DFT results

r²SCAN+rVV10 predicts that AgGa4Se7 (space group Pmn21) has a Ga–Se nearest-neighbor distance of 2.38 Å and an Ag–Se nearest-neighbor distance of 2.56 Å.
r2SCAN meta-GGA predicts that Hf4FePd (space group P4/mcc) has a Hf–Fe nearest-neighbor distance of 2.65 Å and a minimum Pd–Pd interatomic distance of 2.77 Å.
r2SCAN meta-GGA gives YPt7Sn2Ge2 (space group I4/mmm) a Pt–Ge nearest-neighbor distance of 2.43 Å, a Pt–Sn nearest-neighbor distance of 2.75 Å and an Y–Pt nearest-neighbor distance of 2.77 Å.
r2SCAN meta-GGA gives BaNi5As2 (space group Immm) a Ni–As nearest-neighbor distance of 2.27 Å and a Ba–As nearest-neighbor distance of 3.20 Å.
r2SCAN meta-GGA predicts that Zn5Ga6Al (space group C2/m) has a Zn–Ga nearest-neighbor distance of 2.64 Å and a Ga–Al nearest-neighbor distance of 2.70 Å.
r2SCAN meta-GGA gives Mg3TiIr4 (space group P4/mmm) a Mg–Ir nearest-neighbor distance of 2.65 Å and a Ti–Ir nearest-neighbor distance of 2.65 Å.
r2SCAN meta-GGA predicts that YAlSi2 (space group P-3m1) has a minimum Si–Si interatomic distance of 2.38 Å, an Al–Si nearest-neighbor distance of 2.48 Å and an Y–Si nearest-neighbor distance of 3.00 Å.
r²SCAN+U predicts that Pb2Mn(HF2)F8 (space group P-1) has a H–F nearest-neighbor distance of 1.13 Å, a Mn–F nearest-neighbor distance of 1.80 Å and a Pb–F nearest-neighbor distance of 2.34 Å.